Compound	Space group	System	Method	Calculated smallest direct gap [eV]
Pb3Mg2Se5	R-3m	(11-20) in-plane biaxial strain of +2%, no out-of-plane cell relaxation	mBEEF	1.188